Calculated properties

| crystal | space group | functional | atomic volume [Å^3/atom] |
|---|---|---|---|
| Co1 La2 O12 Pb1 Sr1 Te2 | R3, #146 | r2SCAN+rVV10 | 13.0 |